DFT results

Ba4SiTe2 (space group I-42d, No. 122)
functional: r2SCAN+rVV10
atomic volume: 39 Å³/atom

BaLa4Al3Si7 (space group P-6m2, No. 187)
functional: DFT-r2SCAN
atomic volume: 23 Å³/atom